MgRu2Al3 (P4/mmm) by r2SCAN meta-GGA => ΔHf -0.57 eV atom⁻¹
ZrTi2TaN4 (P2/m) by SevenNet-0 (machine-learned potential) => ΔHf -1.56 eV atom⁻¹
SnPt3Ti3Si2 (#44) by PET-OMat-S (machine-learned potential) => ΔHf -0.90 eV atom⁻¹
Ta2Al3 (C2/m) by r²SCAN+SOC => ΔHf -0.27 eV atom⁻¹; vs measured: Ta2Al3 (phase not stated): formation enthalpy = -94.6 kJ/mol (298 K, Knudsen effusion mass spectrometry)
Al3AuSc2 (#166) by MACE-MPA-0 (machine-learned potential) => ΔHf -0.64 eV atom⁻¹
Ga7NP6 (#119) by r2SCAN meta-GGA => ΔHf -0.44 eV atom⁻¹
Os2S5 (C2/m) by MACE-MPA-0 (machine-learned potential) => ΔHf 0.05 eV atom⁻¹
LiSe8 (P-1) by rVV10 => ΔHf -0.09 eV atom⁻¹